ordered Ga$_{0.5}$Al$_{0.5}$P (space group P3m1) (uniaxial strain ε = +0.75% along [11$\bar{2}$0]) was studied in GFN1-xTB (tight binding), where its mean atomic volume equals 22.0 Å^3/atom.

Within PBEsol, GaAlO$_{3}$ (space group P2$_{1}$) (uniaxial strain ε = +0.75% along [100]) is found to have an average electron effective mass of 0.41 m_e.

GeSi2O6 (space group C2) (+1.6% uniaxial strain along [001], other dimensions held) was studied in LDA, where its strain energy equals 1.172 meV/atom and its applied uniaxial stress (σ > 0 for tension) equals 1.847 GPa.

ZnBi$_{2}$O$_{6}$ (space group Pmn2$_{1}$) (uniaxial strain ε = +2.4% along [010]) was studied in PBE, where its mean atomic volume equals 14.2 Å^3/atom.